Q: What does r2SCAN ΔSCF give for a random atom in amorphous InGaZnO4 quenched at 270 K/ps (no defects) (remark: not checked against measurements; a learned potential made the glass)?
A: The core-level In 3d binding-energy shift (relative to its element's mean in the defect-free film, mean over 16 sites) is 0.09 eV, the core-level In 3d binding-energy shift (relative to its element's mean in the defect-free film, lowest of 16 sites) is -0.25 eV, the core-level In 3d binding-energy shift (relative to its element's mean in the defect-free film, highest of 16 sites) is 0.55 eV, the scatter (1σ) of the core-level In 3d binding-energy shift (over 16 sites) is 0.23 eV, the core-level In 3d binding-energy shift (relative to its element's mean in the defect-free film, mean over the 10 sites where it's bonded to 5 O) is 0.18 eV and the core-level In 3d binding-energy shift (relative to its element's mean in the defect-free film, mean over the 6 sites where it's bonded to 6 O) is -0.08 eV.